Calculated properties

Compound	Symmetry	System	Method	Remark	Result
a Si vacancy with added H near the interface of Si4O5N2 on Si(001)	-	1.0 Å into the Si from interface 1	HSE06	one site in one model; the defect moves or rebonds away from this site; not checked against measurements	binding energy (positive if bound) relative to a free H atom (charge 0 before and after) 3.19 eV; binding energy (positive if bound) relative to a free H atom (Fermi level at the CBM of Si) 3.32 eV
α-cristobalite SiO<sub>2</sub> (101) with silanol number α<sub>OH</sub> = 4.9 nm⁻² (single silanols)	-	N atom (in C8H17CoN2; bonded to 2 C and Co; accepting an H bond from O; one of 2 alike) of the adsorbed product of the step O-H* + Co(iPr-amd)2 → O-Co(iPr-amd)* + HiPr-amd (iPr-amd = N,N'-diisopropylacetamidinato), surface coverage 0.61 nm⁻²	PBEsol ΔSCF on r2SCAN+rVV10 geometries	not checked against measurements; the product may have lower forms	core-level N 1s binding-energy shift (relative to N bonded to 3 H in gaseous NH3) -2.07 eV
C	Fd-3m	B on C's site next to Sn on C's site, charge 0, C3v symmetry, atom: the defect's B, with 3 C and 1 Sn as neighbours	r2SCAN	-	single-atom (Einstein) wavenumber (stiffest axis, with all other atoms held) 1038 cm-1; single-atom (Einstein) wavenumber (middle axis, with all other atoms held) 1027 cm-1; single-atom (Einstein) wavenumber (softest axis, with all other atoms held) 1019 cm-1
thermal ALD of Mo5Si3 on Si-terminated Mo5Si3(110) from Mo((CH3)3CN)2(N(CH3)2)2, then SiCl4, then H2	-	doses: 10 Pa for 2 s then 100 Pa for 10 s then 100 Pa for 10 s, with 5 s purges	a mean-field microkinetic model on optB88-vdW//rev-vdW-DF2 (worse than guessing on published processes)	this model missed its lab check; growth from the precursor alone may be false; the model has no sink for the precursor's carbon, so any that stays limits growth; some by-products' volatility is assumed; saturation is unsure, as dense layers rebuild the surface; no growth of Mo5Si3, with solid C favoured; that may be false, as this functional puts deposition too far uphill	net Mo growth per cycle (100 °C) 0.00 atoms/nm²; net Si growth per cycle (100 °C) 0.00 atoms/nm²; net Mo growth per cycle (200 °C) 0.026 atoms/nm²; net Si growth per cycle (200 °C) 0.00 atoms/nm²
diamond-cubic Ge	Fd-3m	H<sub>i</sub>, at the measured lattice, charge 0, spin 1/2, about D3d symmetry, nucleus: Ge with 1 H at 1.68 Å and 3 Ge at 2.41 to 2.42 Å, with the most spin, mean of 2 alike	HSE06	this charge is never the stable one; probably depends on the cell's size; the isotropic part lacks core polarization	principal ⁷³Ge hyperfine value (smallest in size) -55.7 MHz; principal ⁷³Ge hyperfine value (middle in size) -55.7 MHz; principal ⁷³Ge hyperfine value (largest in size) -87.1 MHz
amorphous In-Ga-Zn-O (In:Ga:Zn = 2:1:1)	-	O atom (bonded to 2 In and 1 Ga; to 3 In and 1 Ga without the defect; 2.74 Å from the defect) at an O vacancy holding one H (charge -1; as H on metal; the missing O was bonded to 3 In and 1 Zn; nearest metals In at 1.8 Å, In at 2.1 Å, Zn at 2.2 Å, In at 2.3 Å and Ga at 3.2 Å)	r2SCAN	such values missed their lab check; a learned potential made the glass; it may ionize in a larger cell; metals trap two of the electrons, and in HSE06 such forms are almost never as stable as charge +1	quadrupole coupling C_Q of ¹⁷O 4.77 MHz; field-gradient asymmetry η 0.64
Hf<sub>2</sub>Si<sub>2</sub>O<sub>5</sub>N<sub>2</sub> in the amorphous state	-	one H2O molecule, most stable location in one simulation box, center-to-nearest-atom distance in undisturbed glass: 2.22 Å, shortest contact: H···O 1.61 Å	rev-vdW-DF2 on r2SCAN+rVV10 geometries	not checked against measurements; a learned potential made the glass; bonds of the glass change; for the intact gas, which may also react with the glass	solution energy (from the free gas, negative if bound) -1.63 eV
the aqueous cleavage of the Si-O bond of Si(OH)2F-OH by H2PO4⁻	-	3 further explicit waters, etchant at 1 mol/L, associative path	ωB97M-V/SMD//B3LYP-D4	this method missed its lab check	gas-phase electronic part of the Gibbs energy barrier at 25 °C 78.4 kJ/mol; continuum solvation part of the Gibbs energy barrier at 25 °C -36.2 kJ/mol; zero-point part of the Gibbs energy barrier at 25 °C -10.8 kJ/mol; thermal enthalpy part of the Gibbs energy barrier at 25 °C -0.1 kJ/mol; entropic (-TΔS) part of the Gibbs energy barrier at 25 °C 0.3 kJ/mol
amorphous InZnO_x (In/Zn = 1/3)	-	O atom (neighbours Zn at 2.01 Å (which has 4 O), Zn at 2.02 Å (4 O), In at 2.17 Å (5 O), In at 2.36 Å (5 O); 2.58 Å from the defect) at an O vacancy (charge +2; the missing O was bonded to 2 In and 2 Zn; nearest metals In at 2.4 Å, In at 2.5 Å, Zn at 2.5 Å, Zn at 2.9 Å and Zn at 2.9 Å)	LAK on r2SCAN geometries	such values missed their lab check; a learned potential made the glass; the sign means little, as η is near 1	quadrupole coupling C_Q of ¹⁷O -1.96 MHz; field-gradient asymmetry η 0.90
H/Si(110) (H-capped everywhere but the reacting site)	-	band of the antisymmetric stretch of H bonded to B and Ge (one mode per cell) at the reacting site after the step B2H6(g) → BH3* + BH3(g) (at two bonded surface atoms (bare Ge and bare Ge)), 1.3 nm² supercell	rev-vdW-DF2	the product may have lower forms	harmonic wavenumber 1289 cm-1
reaction BBr<sub>3</sub>(g) + SiH<sub>2</sub>Cl<sub>2</sub>(g) → BBr<sub>2</sub>SiHCl<sub>2</sub>(g) + HBr(g)	-	-	ωB97X-D3(BJ)	-	B-Br distance (reacting bond in the first reactant) 1.89 Å; B-Br Mayer bond order (reacting bond in the first reactant) 1.38; Hirshfeld charge on the B in the first reactant 0.09 e; H-Si distance (reacting bond in the second reactant) 1.47 Å; H-Si Mayer bond order (reacting bond in the second reactant) 0.94
bare θ-TaN(0001), ending in Ta	-	C atom (in C5HF6O2; bonded to O and 2 C, and to Ta of the surface; one of 2 alike) of reacted hexafluoroacetylacetone (enol) (split into C5HF6O2 (on Ta) and H (on Ta)), coverage 1.12 per nm²	RPBE ΔSCF on r2SCAN+rVV10 geometries	not checked against measurements; the surface is metastable, as it has a lower form; other products may be lower	core-level C 1s binding-energy shift (relative to C bonded to O and 2 C in gaseous Hhfac, a mean over 2 such atoms, after adding the adsorbate-free surface's work function) -3.92 eV
the gas-phase ligand exchange GaF3 + SiH2I2 → GaF2I + SiH2FI	-	-	transition-state theory with Eckart tunneling on ωB97M-V//ωB97X-D3(BJ)	not checked against measurements; overstated, as the saddle lies below the reactants	log10 of the rate constant in cm³ molecule⁻¹ s⁻¹ (100 °C, high-pressure limit) -9.7; log10 of the rate constant in cm³ molecule⁻¹ s⁻¹ (200 °C, high-pressure limit) -10.3; log10 of the rate constant in cm³ molecule⁻¹ s⁻¹ (300 °C, high-pressure limit) -10.9; log10 of the rate constant in cm³ molecule⁻¹ s⁻¹ (400 °C, high-pressure limit) -11.4
Au	Fm-3m	F interstitial at the 60° 1/2⟨110⟩ dislocation, slip vector 1/2⟨110⟩ on (111), line sense along ⟨110⟩, one defect per 8.7 Å of dislocation length	PBEsol	-	distance from F to its nearest atom (in the bulk) 2.20 Å; Löwdin charge of F (in the bulk) -0.61 e
shorted FeCAP made of (001)-oriented Pca21 ZrO<sub>2</sub> and Mo(110) electrodes	-	8 cation planes thick, bcc Mo strained to fit the film, abrupt single-domain model, polarization counted from cubic fluorite, polarized from bottom to top, with one O moved from the film's outermost layer into the electrode at the top interface, one per 80 Å², neutral cell	r2SCAN+rVV10	not checked against measurements	distance from the emptied site to the nearest Zr (after relaxation) 2.27 Å; distance from the emptied site to the nearest O (after relaxation) 2.36 Å; distance from the emptied site to the nearest Mo (after relaxation) 1.96 Å; distance from the moved O to the nearest Mo (after relaxation) 2.01 Å
In<sub>2</sub>O<sub>3</sub> in the amorphous state	-	O atom (bonded to 4 In; 3.45 Å from the defect) at an O vacancy (charge 0; the missing O was bonded to 4 In; nearest metals In at 1.7 Å, In at 2.0 Å, In at 2.3 Å, In at 2.7 Å and In at 3.4 Å)	r2SCAN	such values missed their lab check; a learned potential made the glass; the sign means little, as η is near 1	quadrupole coupling C_Q of ¹⁷O 1.36 MHz; field-gradient asymmetry η 0.96